formula; system; theory; remark; shift on doping of the fourth-lowest level into which the valence band edge splits (minority spin) [eV]; spectral weight of the fourth-lowest level into which the valence band edge splits (minority spin) [%]; shift on doping of the fifth-lowest level into which the valence band edge splits (minority spin) [eV]; spectral weight of the fifth-lowest level into which the valence band edge splits (minority spin) [%]
Zn2SnO4 (P4122) with Ce on 12.5% of the Zn sites (3.1×10²¹ cm⁻³); periodic array of neutral dopants, site beside 4 O, at the undoped r2SCAN lattice, no spin-orbit coupling; TASK on r2SCAN geometries; not checked against measurements; -0.055; 11; 0.015; 40